DFT results

Within vdW-DF-C09, a neutral Cd-on-Al antisite (site 1 of 2) in CdAl2S3Se (space group P1) (35-atom cell, from the pure elements) (remark: doubtful: it includes the strain energy of another functional's geometry) is found to have an E_form of 2.75 eV.
Cr_Al in magnesium aluminate (MgAl2O4) (space group I4_1/amd) (sublattice concentration 1/8) was studied in N12, where its substitution energy equals 2.91 eV.
Within DFT-HSE06, the (10-10) surface of Ca2PbBr6 (space group P-31m) (18.9 Å film) is found to have an IP of 6.97 eV.
Fe3PdPt3Ni2 (space group Cm) was studied in SevenNet-0 (machine-learned potential), where its polycrystalline shear modulus in the Voigt-Reuss-Hill approximation equals 42.29 GPa, its modulus of elasticity (Hill average) equals 118.3 GPa, its largest normal-mode wavenumber at the simulation cell's Brillouin-zone center equals 211.0 cm-1, its formation energy referenced to the C2/m phases of Fe3Pt4Ni2 and Fe3Pd4Ni2 equals -8.781 meV/atom, its isotropic Poisson ratio (VRH) equals 0.399 and its speed of sound (longitudinal, polycrystalline) equals 4.302 km s⁻¹.
Within DFT (LDA), the AgC2Li (11-20) surface (space group P-6m2) (film 9.4 angstroms in thickness) is found to have an IP of 6.20 eV.
Within DFT-HSE06, ordered Ta0.5Nb1.5O5 (space group Pm) is found to have a computed band gap Eg of 4.01 eV.
Mn7RuN8 (space group Fmmm) (close pair) was studied in DFT-HSE06 (remark: not the ground state), where its cell spin magnetic moment equals 54 μ_B and its largest single-site spin moment (m_max) equals 3.757 μ_B.
Measurements on ZrSiO4 (I41/amd) find a band gap of 6.5 eV (body-centred tetragonal, approximate). Within SCAN, ZrSiO4 (space group I41/amd) is found to have a computed largest energy gap near the Fermi level of 5.220 eV and a computed HOMO-LUMO gap of 5.220 eV.
CaSbSr (space group I4/mmm) was studied in MACE-MPA-0 (machine-learned potential), where its B0 equals 34 GPa.
Within optB88-vdW, the (001) surface of Sb3Te2Se2 (space group C2/m) (14.3 Å film) (remark: doubtful: it includes the strain energy of another functional's geometry) is found to have a surface energy γ of 0.29 J/m2.
Within DFT-PBEsol, the BaCd (1 1 0) surface (space group Pm-3m) (film 14.7 angstroms in thickness) is found to have a vacuum work function of 2.61 eV.
Within PET-OMat-S (machine-learned potential), Ga_Cd in cesium tetraiodocadmate (Cs2CdI4) (space group P2_1/m) (sublattice concentration 1/4) is found to have a substitution energy of 0.99 eV.
Within DFT-PBEsol, the (11-20) surface of RuTlF6 (space group R-3m) (3.8 Å film) is found to have an electron affinity χ of 6.43 eV.
the Cl6CsInMn (11-20) surface (space group P312) (film 13.1 angstroms in thickness) was studied in vdW-DF2 (remark: doubtful: it includes the strain energy of another functional's geometry), where its surface energy γ equals 0.19 J/m2.
Within DFT-PBEsol, the Au3Bi3Sn (10-11) surface (space group R-3) (film 13.6 angstroms in thickness) is found to have a D(E) averaged from about 0.2 eV below to about 0.2 eV above EF of 0.415 states/eV per atom.
Within MS1, a freestanding sheet of AsCuO2 (space group P-1) (2-layer stack) is found to have an IP of 4.47 eV.